Computed values

V_O with 2 N substituting for 2 adjacent O, near the amorphous HfO2/amorphous SiO2 interface, within non-crystalline HfO2, 0.3 Å from interface no. 1; HSE06 (remark: one site in one model; a metastable level; involves a charge at which two N have bonded as N2 or its anion; a nearby site is lower; a lower state of another sort isn't counted; includes a wider rearrangement of the stack; its depth differs with its charge; this method missed its lab check); E_t − E_v (+3/+2), a-HfO2: 1.39 eV